reaction Ru(tmm)(CO)3* → Ru(tmm)(CO)2* + CO* on Ru(10-15) precovered with 11.8 H per nm², 1.69 nm² cell, tmm: trimethylenemethane / optB88-vdW//rev-vdW-DF2 (remark: the same calculation in rev-vdW-DF2 missed its lab check on clean surfaces' barriers; the top lies below the separated reactants or products) / E_TS relative to the gas-phase reactant -3.10 eV
conversion of surface-bound Rh(N,N′-dimethylacetamidinato)(CO)2 into Rh(CH3NC(CH3)NCH2)(CO)2* and an adsorbed H atom on a (111) rhodium surface with 10.2 coadsorbed O atoms per nm², 1.57 nm² cell, Me-amd: N,N'-dimethylacetamidinate / optB88-vdW//rev-vdW-DF2 (remark: the same calculation in rev-vdW-DF2 missed its lab check on clean surfaces' barriers; any barrier to entering the layer is left out) / E_TS relative to the gas-phase reactant -1.22 eV